| formula | space group | system | method | remark | result |
|---|---|---|---|---|---|
| ZnTaSbO6 | No. 102 | - | HSE06 | - | net magnetization 0.00 μB/atom |
| Sr2AlNbO6 | Fm-3m | - | r²SCAN | - | cell volume per atom 11.8 Å³/atom |
| (001)-oriented Ag3Sn5P6 surface | No. 121 | - | r²SCAN | - | surface energy σ 0.69 J/m² |
| Cu16Zn8ThGe7S32 | Cm | - | B3LYP | - | E_form -0.64 eV per atom |
| PdAlGe2Ir2Te3 | No. 14 | - | r2SCAN+rVV10 | - | cell volume per atom 20.3 Å³/atom |
| NaY7C4 | No. 187 | - | r²SCAN | the magnetic order is undecided | maximum atomic magnetic moment μ_max 0.12 μB; μ0M 0.01 T; abs(P(EF)) 55 % |
| Sr7Pt7GaAlF48 | No. 1 | - | r2SCAN0 | - | cell volume per atom 14.9 Å³/atom |
| (001)-oriented Mg2Cr8Ir4Pd9Ag surface | No. 123 | - | RPBE | - | ΔE_OH* (RPBE) -0.49 eV; ΔE_HCOO* (RPBE) -1.49 eV; DFT-RPBE adsorption energy of OH relative to that of HCOO 1.00 eV |
| Y2BeS4 | No. 62 | - | r²SCAN | - | bulk modulus B0 73 GPa |
| La15MoO16Se4S8 | Pmm2 | (101) surface | r²SCAN | perhaps lowered by a distortion | surface energy σ 0.75 J/m² |
| CeNi4Si | No. 65 | - | r²SCAN | - | net magnetization 0.00 μB/atom |
| Y6Ge4SiTe | No. 63 | - | r²SCAN | - | cell volume per atom 23.7 Å³/atom |
| Sr3ThHf2N6 | No. 12 | - | r²SCAN | - | E_form -1.53 eV per atom |
| (112)-oriented CaPdAlSi2 surface | No. 119 | - | r²SCAN | - | E_vac − EF 4.30 eV |
| Fe3As | No. 63 | - | r²SCAN | - | net magnetization 2.00 μB/atom |
| CaGa2O4 (calcium gallate) | No. 14 | hydrogen at an interstitial site (H_i) | the study of a defect (r2SCAN, against HSE06's band edges) | - | defect formation enthalpy at mid-gap EF under the growth conditions most favourable to the defect 0.20 eV |
| Dy2Ge3O9 | No. 2 | - | HSE06 | 4f levels left out | calculated minimum direct band gap 5.28 eV |
| Cs2TeBrClF4 | No. 2 | - | HSE06 | - | calculated minimum direct band gap 4.80 eV; bandgap calculated with spin–orbit coupling (SOC) 4.64 eV |
| Na3CaBiO5 | No. 12 | - | r2SCAN+rVV10 | - | E_form -1.94 eV per atom |
| LaSb3S6 | No. 7 | - | r2SCAN+D4 | - | cell volume per atom 25.1 Å³/atom |
| SmOsGe | No. 139 | - | r²SCAN | - | E_form -0.64 eV per atom |
| SrZrSiO5 | C2/c | no spin | r²SCAN | - | bulk modulus B0 119 GPa |
| Sc2Mg2Zr4Nb2Al9 | P-6m2 | - | r²SCAN | - | cell volume per atom 18.4 Å³/atom |
| kesterite Ag2ZnSnTe4 | - | - | HSE06+D3 | - | E_form -0.23 eV per atom |
| (100)-oriented ScHf3N4 surface | No. 221 | sites: 1 | RPA, on RPBE's structures | - | hydrogen adsorption energy in the random phase approximation -0.71 eV |
| Fe3Co2Si5 | P212121 | - | r²SCAN | - | cell volume per atom 10.8 Å³/atom |
| ordered CaSe0.5S0.5 | No. 187 | - | r²SCAN | - | E_form -2.30 eV per atom |
| HfGeO4 | I41/a | - | r2SCAN+rVV10 | - | E_form -2.90 eV per atom |
| Sn4O7(NO3)2 | No. 4 | - | rev-vdW-DF2 | - | net magnetization 0.00 μB/atom |
| AgFe2F7 | No. 2 | - | HSE06 | - | calculated VBM–CBM gap 2.27 eV |
| NbVC2 | R-3m | - | r²SCAN | - | mass per unit volume 6.88 g/cm^3; E_hull (compound itself excluded from the hull) 85 meV per atom; cohesive energy per atom 7.12 eV per atom; DOS at EF 0.39 per eV per atom |
| TmMoO4Cl | No. 12 | - | r²SCAN | - | mass per unit volume 5.20 g/cm^3; E_hull (compound itself excluded from the hull) -26 meV per atom |